At the HISS level, a (010)-oriented Ag₂Al surface (space group P2₁/m) (film thickness 8.9 Å) shows a N(E) within ~0.2 eV of EF of 0.247 states/eV per atom.
At the r2SCAN level, a (001)-oriented Au₅Cu₂ surface (space group C2/c) (film thickness 10.8 Å) (remark: doubtful: the cells may differ in a second way, such as a distortion that only some of them made, so their differences needn't come from the stated change) shows a N(E) within ~0.2 eV of EF of 0.265 states/eV per atom.
According to HSE06, Au₃Sb₂ (space group Pbam) (remark: doubtful) has a N(E) within ~0.2 eV of EF of 0.317 states/eV per atom.
According to HSE06, a (110)-oriented WMnFeAl surface (space group F4̄3m) (film thickness 6.2 Å) has a N(E) within ~0.2 eV of EF of 0.453 states/eV per atom, a spin polarization ratio near the Fermi energy of 34.27 % and a maximum spin magnetic moment on a single atom of 3.776 Bohr magnetons.
According to r2SCAN, a (001)-oriented cubic V₄GaSe₈ surface (film thickness 15.1 Å) has a N(E) within ~0.2 eV of EF of 0.387 states/eV per atom, a spin polarization ratio near the Fermi energy of 70.83 % and a maximum spin magnetic moment on a single atom of 1.873 Bohr magnetons.
According to HSEsol, the (110) surface of Sc2Au3Ag (space group P4mm) (12.4 Å film) has a N(E) within ~0.2 eV of EF of 0.463 states/eV per atom.
At the HSE06 level, a (100)-oriented HfPt₈ surface (space group I4/mmm) (film thickness 12.6 Å) shows a N(E) within ~0.2 eV of EF of 0.765 states/eV per atom.
According to SOGGA, a (0001)-oriented Pt₃Al₂ surface (space group P6₃/mmc) (film thickness 6.5 Å) (remark: doubtful) has a N(E) within ~0.2 eV of EF of 0.368 states/eV per atom.